Within PBEsol, trigonal Al3P2As (space group P3m1, no. 156) is found to have a hole eff. mass (directional harmonic avg.) of 0.310 m_0, a G_Hill of 43.94 GPa, a Hill-averaged Young's modulus of 111.8 GPa, an elastic modulus C11 of 149.0 GPa and an elastic modulus C12 of 52.61 GPa.